Calculated properties

crystal	symmetry	method	electron effective mass m* [m0]
monoclinic LaWO4F	C2/m	r2SCAN meta-GGA	1.50
Sr3GaN3	Pnma	r2SCAN meta-GGA	0.28